Computed values

- zinc-blende GaAs [F-43m], O on As's site next to Si on Ga's site, charge 0, Cs symmetry: PBEsol at r2SCAN's lattice bond length O-Si (at the defect, 64-site cell, one k-point) 1.637 Å
- α-cristobalite SiO<sub>2</sub>(101) slab with single (Q3) silanols at a coverage of 4.9 nm⁻², surface O atom (bonded to Si, and to Ta of the adsorbate; 0.3 Å below the adsorbate-free surface's top heavy atom) beside the adsorbed product of the step O-TaCl4* + NH3 → O-TaCl3(NH2)* + HCl (earlier: TaCl5 binds at O-H and loses Cl as HCl), at a coverage of 0.61/nm²: r2SCAN+rVV10 (remark: the product may have lower forms) bond length O-Si 1.64 Å, bond length O-Ta (to the adsorbate) 1.90 Å